Computed values

L12-ordered CrPt3, Ag substitutional on Cr, 1 in 8; BLYP (remark: doubtful); total spin magnetic moment of the cell 18.23 μB
trigonal Ba3Fe2O9Zr (space group #164), K substitutional on Ba (site 2 of 2), 1 in 9; PBEsol; total spin magnetic moment of the cell 20.98 μB
monoclinic Ba2O9V3 (space group #4), Ti substitutional on vanadium (site 3 of 3), 1 in 6; r2SCAN+D3(BJ); total spin magnetic moment of the cell 1 μB; maximum local spin moment 0.782 μB
spinel ZnGa2O4 (space group Fd-3m), Ti substituting for Zn, 1 in 4; PBEsol (remark: doubtful: the moment doesn't fit the electron count, so bands are partly filled on this k-mesh); total spin magnetic moment of the cell 1.22 μB; maximum local spin moment 0.885 μB
tetragonal GaGeNaO4 (space group #82), Sn substitutional on Ga, 1 in 5; WC (remark: doubtful: the moment doesn't fit the electron count, so bands are partly filled on this k-mesh); total spin magnetic moment of the cell 0.842 μB; maximum local spin moment 0.146 μB
hexagonal AlGa2Sb3 (space group #186), neutral Sb monovacancy (next to 3 Al and 1 Ga), 36-atom cell; r2SCAN0 (remark: doubtful); total spin magnetic moment of the cell 1 μB
cubic BaZrO3 (space group Pm-3m), La substituting for Zr, 1 in 8; r2SCAN; total spin magnetic moment of the cell 0.999 μB; maximum local spin moment 0.127 μB
orthorhombic Al2GeO4 (space group #40), Cd substitutional on Al, 1 in 12; LDA; total spin magnetic moment of the cell 1 μB; maximum local spin moment 0.477 μB
monoclinic SiO2 (silica) (space group #5), Sb substitutional on Si (site 4 of 4), 25% Sb; PBEsol; total spin magnetic moment of the cell 1 μB; maximum local spin moment 0.218 μB
trigonal CrNaSe2 (space group #164), Ni substitutional on Cr, 1 in 9; WC; total spin magnetic moment of the cell 25 μB; maximum local spin moment 2.805 μB
tetragonal CdMgS8Zn6 (space group #111), neutral Zn monovacancy (site 1 of 3), 32-atom cell; r2SCAN (remark: doubtful: the moment doesn't fit the electron count, so bands are partly filled on this k-mesh); total spin magnetic moment of the cell 1.797 μB; maximum local spin moment 0.291 μB
monoclinic Al3Ga3N5P (space group #6), neutral Ga monovacancy (site 2 of 3), 24-atom cell; optB86b-vdW; total spin magnetic moment of the cell 0.983 μB; maximum local spin moment 0.340 μB
2H-tungsten ditelluride, Sc substitutional on W, 1 in 8; LDA (remark: doubtful); total spin magnetic moment of the cell 0.002 μB; maximum local spin moment 0.000 μB
trigonal Co5Fe3 (space group #156), Au substitutional on Co (site 1 of 5), 20% Au; HSE06 (remark: doubtful); total spin magnetic moment of the cell 17.51 μB
monoclinic CsCOF3 (cesium trifluoromethoxide) (space group #14), Al substitutional on C, 12.5% Al; PBEsol; total spin magnetic moment of the cell 1 μB; maximum local spin moment 0.717 μB
beta-magnesium molybdate, Co substitutional on Mg (site 2 of 2), 1 in 8; PBEsol; total spin magnetic moment of the cell 3 μB; maximum local spin moment 2.491 μB
cubic N2Si (space group #205), Ru substitutional on Si, 12.5% Ru; LAK; total spin magnetic moment of the cell 2 μB; maximum local spin moment 1.439 μB
orthorhombic CN4Si2 (space group #41), Ir substitutional on Si, 1 in 8; mBJ; total spin magnetic moment of the cell 1 μB; maximum local spin moment 0.555 μB
2H-molybdenum ditelluride, La substitutional on Mo, 1 in 8; TASK; total spin magnetic moment of the cell 3 μB; maximum local spin moment 0.900 μB
cubic AlO6Sr2Zr (space group #225), Ti substitutional on Zr, 1 in 4; HSE06 (remark: doubtful); total spin magnetic moment of the cell 4 μB
trigonal As2Ga3P (space group #156), neutral As monovacancy (site 1 of 4), 36-atom cell; r2SCAN+D3(BJ) (remark: doubtful); total spin magnetic moment of the cell 0.960 μB; maximum local spin moment 0.099 μB
Sr2CuO2Cl (space group R-3m), neutral Cl vacancy, 24-atom cell; r2SCAN; total spin magnetic moment of the cell 1 μB; maximum local spin moment 0.013 μB
Cs2SnCl2I2 (space group I4/mmm), neutral Sn-on-I antisite, 35-atom cell; mTASK; total spin magnetic moment of the cell 3 μB; maximum local spin moment 1.043 μB
HfO2 (space group Pca21), Sc substituting for Hf, 1 in 8; LDA; total spin magnetic moment of the cell 0.967 μB; maximum local spin moment 0.349 μB